Simulation summary

SnGeO2 (Imma) | MACE-MPA-0 (machine-learned potential) (remark: doubtful: it includes the strain energy of another functional's geometry) | relative energy vs. P4/nmm ordering: -15.28 meV per atom